{"compound": "Pt₅AgZn₄", "space_group": "P4/mmm", "system": "neutral Ag-on-Pt antisite defect (site 2 of 3), 40-atom cell", "method": "r2SCAN", "average outward displacement of the defect's nearest neighbors [Å]": 0.040, "maximum host-atom displacement Δr_max [Å]": 0.079}
{"compound": "SrPb₂O₂Cl₂", "space_group": "C2/m", "system": "freestanding sheet, 1 layer", "method": "HSE06", "calculated lowest direct bandgap [eV]": 4.137}
{"compound": "Rh5NiIn6", "space_group": "P2/m", "method": "r2SCAN", "unit cell dimension a [Å]": 4.593, "lattice constant b [Å]": 6.203, "c-axis length [Å]": 7.064}
{"compound": "RhPoAt", "space_group": "C2/m", "system": "freestanding sheet, 3 layers", "method": "HSE06+D3(BJ)", "calculated band gap [eV]": 0.63}
{"compound": "Rb2CdNiF6", "space_group": "Fm-3m", "method": "PBEsol+DMFT", "remark": "not the ground state", "long-time d-shell moment in the paramagnet (maximum over sites) [μ_B]": 1.930, "highest instantaneous on-site magnetic moment of the d electrons [μ_B]": 1.947}
{"compound": "Ti6SnSb2", "system": "(10-10) film, about 12 Å thick (on the ordered crystal's own axes), with Ta for the outermost Ti", "method": "HSE06", "calculated band gap [eV]": 0.00}
{"compound": "InGaPAs", "space_group": "Pmm2", "system": "(010) surface, 10.2 Å film", "method": "r2SCAN", "ionization potential [eV]": 5.04}
{"compound": "Ti₂Pt₉Pd", "space_group": "P4/mmm", "system": "Cu substituting for Pt (site 3 of 4), 1 in 18", "method": "LDA", "remark": "doubtful: it includes the strain energy of another functional's geometry", "substitution energy E_sub [eV]": 0.50}
{"compound": "Fe₂Ir₃Zn(101) surface", "space_group": "P4/mmm", "system": "10.4 Å film", "method": "PBEsol", "density of states N(E) averaged over approximately E_F ± 0.2 eV [states/eV per atom]": 1.025, "spin polarization near the Fermi level [%]": -1.69, "largest single-site spin moment (m_max) [μ_B]": 2.815}
{"compound": "Nb4N5", "space_group": "I4/m", "system": "Hf substituting for Nb, 1 in 16", "method": "PBEsol", "density of states N(E) averaged over approximately E_F ± 0.4 eV [states/eV per atom]": 0.230}
{"compound": "VHf₂Se₂S₄", "space_group": "C2/m", "method": "HSE06", "net spin moment [μB/atom]": 0.11}
{"compound": "InTeS₂(112̄0) surface", "space_group": "R3̄m", "system": "13.2 Å film", "method": "r2SCAN+D3(BJ)", "density of states N(E) averaged over approximately E_F ± 0.2 eV [states/eV per atom]": 0.246}
{"compound": "Na₂TlBiI₆", "space_group": "R3", "system": "neutral Na vacancy (site 1 of 2), 30-atom cell", "method": "HSE06", "remark": "doubtful: the moment doesn't fit the electron count, so bands are partly filled on this k-mesh", "calculated widest DOS gap near the Fermi level E_F [eV]": 2.179, "calculated energy separation between the highest filled and lowest empty states [eV]": 0.000, "cell spin magnetic moment [μ_B]": 0.500, "largest single-site spin moment (m_max) [μ_B]": 0.107}
{"compound": "K2PbHfSe4", "space_group": "P2/m", "system": "neutral K-on-Pb antisite, 32-atom cell", "method": "LDA", "remark": "doubtful", "cell spin magnetic moment [μ_B]": 0.000, "largest single-site spin moment (m_max) [μ_B]": 0.000}
{"compound": "wolframite-type iron(II) molybdate(110) surface", "system": "7.1 Å film", "method": "PBEsol", "density of states N(E) averaged over approximately E_F ± 0.2 eV [states/eV per atom]": 0.526, "spin polarization near the Fermi level [%]": -81.22, "largest single-site spin moment (m_max) [μ_B]": 3.117}
{"compound": "rutile germanium dioxide", "system": "Se substituting for Ge, 1 in 16", "method": "r2SCAN+D3(BJ)", "substitution energy E_sub [eV]": 5.45}